Simulation summary

Crystal; Space group; Case; Method; Result
Ca₃MgLa₂Pt₄; C222, no. 21; -; PBEsol; "electronic density of states near the Fermi level (within about 0.4 eV) 0.581 states/eV per atom; highest zone-center phonon frequency of the computed cell 310.2 1/cm; ΔE_mix vs. I4/mmm Mg₂LaPt₂ and I4/mmm Ca₂LaPt₂ 3.971 meV/atom"
Y₂PdGa; Fm3̄m, no. 225; V_Pd× center, 32-atom host supercell; HSE06; electronic density of states near the Fermi level (within about 0.4 eV) 0.482 states/eV per atom
FeCoSi; Pnma, no. 62; -; PBEsol; "electronic density of states near the Fermi level (within about 0.4 eV) 1.130 states/eV per atom; spin polarisation near the Fermi level -28.68 %; max. atomic spin moment ms 1.464 μB"
Ag2Mn2TiSe6; P-31m; -; r2SCAN; "electronic density of states near the Fermi level (within about 0.4 eV) 0.386 states/eV per atom; spin polarisation near the Fermi level 88.65 %; max. atomic spin moment ms 4.008 μB"